Simulation summary

When CaPbTe$_{2}$ (space group P4/mmm) is calculated with vdW-DF-cx, the theoretical minimum direct band gap is 1.073 eV. When BaLaS2F (space group P4/nmm) is calculated with HSE06, the theoretical minimum direct band gap is 1.346 eV. We ran HSE06 on RbBeP (space group P6$_{3}$/mmc) and found that its theoretical minimum direct band gap is 1.675 eV, its shear modulus (VRH average) is 35.15 GPa, its aggregate Young's modulus Y (VRH) is 84.20 GPa, its elastic constant C$_{11}$ is 128.0 GPa, its elastic constant C$_{12}$ is 28.39 GPa and its elastic constant C$_{13}$ is 7.70 GPa. We ran SOGGA on WMo$_{2}$Se$_{4}$Te$_{2}$ (space group P3m1) (+1.2% uniaxial strain along [11-20]) and found that its theoretical minimum direct band gap is 0.782 eV.